| Crystal | Symmetry | System | Functional | Remark | Result |
|---|---|---|---|---|---|
| pristine (0001) facet of β-phase Si₃N₄ | - | C atom (in C8H12Pt; bonded to 3 H and Pt; C-Pt 2.00 Å) of reacted Pt(MeCp)Me3 (split into C9H15Pt (on N and Si) and H (on N)), areal coverage of 0.67 per square nanometer | HSE06 ΔSCF on r2SCAN+rVV10 geometries | not checked against measurements; the surface is metastable, as it has a lower form; other products may be lower | core-level C 1s binding-energy shift (relative to C bonded to 3 H and Pt in gaseous Pt(MeCp)Me3) 1.17 eV |
| interstitial K in amorphous W₅₀Si₂₀N₃₀ | - | atom relaxed after insertion at the largest voids, unweighted mean over sites | PBEsol on r2SCAN geometries | the same calculation in r2SCAN missed its lab check; a learned potential made the glass; other atoms move most in some hops; single hops understate the barrier to diffusion | minimum migration energy for one hop 2.50 eV; solution energy at the transition state of the lowest-barrier hop (bulk K reference) 5.16 eV |
| amorphous InGaZnO_x (In/Ga/Zn molar ratio 2/1/3) | - | O atom (bonded to 2 In and 1 Ga; to 2 In, 1 Ga and 1 Zn without the defect; 2.84 Å from the defect) at an O vacancy (charge +2; the missing O was bonded to 2 In and 2 Zn; nearest metals In at 2.4 Å, In at 2.4 Å, Zn at 2.6 Å, Zn at 3.4 Å and Zn at 3.5 Å) | HSE06 on r2SCAN geometries | such values missed their lab check; a learned potential made the glass | ¹⁷O quadrupolar coupling constant C_Q 4.45 MHz |
| gaseous AlCl2(NEt2) | - | name: dichloro(diethylamido)aluminium | binary-encounter-Bethe (BEB) theory on G0W0 levels//ωB97X-D3(BJ) | this method missed its lab check | peak total electron-impact ionisation cross-section 23.3 Å² |
| rutile germanium dioxide | - | Rh_Ge center, charge +1, spin 1, about D2h symmetry, nucleus: Ge with 6 O at 1.85 to 1.90 Å, 3.47 Å from the atom with the most spin, mean of 4 alike | r2SCAN on HSE06 geometries | - | nuclear quadrupole coupling constant CQ of ⁷³Ge 14.7 MHz; net unpaired spin inside the atomic Voronoi polyhedron 0.000 electrons |
| magnesium aluminate spinel | Fd3̄m, cubic | W_Mg center | r2SCAN with HSE06 band edges | - | q_max (stable charge states) 4 e; lower end of the stable charge-state range -2 e |
| amorphous Ga2O3 | - | Ga atom (neighbours O at 1.83, 1.85, 1.86, 1.93 and 2.31 Å; nearest metal Ga at 2.94 Å; 1.93 Å from the defect) at an O vacancy (charge +2; the missing O was bonded to 3 Ga; nearest metals Ga at 1.9 Å, Ga at 2.2 Å, Ga at 2.9 Å, Ga at 3.0 Å and Ga at 3.2 Å) | LAK on r2SCAN geometries | such values missed their lab check; a learned potential made the glass; includes a lasting rearrangement of the glass | ⁷¹Ga C_Q 19.2 MHz; EFG asymmetry parameter η 0.63 |
| baddeleyite (zirconia) | - | Cr_Zr center, q = 0, S = 1, approximate C1 symmetry | DD-PBE0 on HSE06 geometries | - | net spin magnetization summed over all Cr sites 2.04 electrons; net spin magnetization summed over all O sites -0.07 electrons; net spin magnetization summed over all Zr sites 0.03 electrons |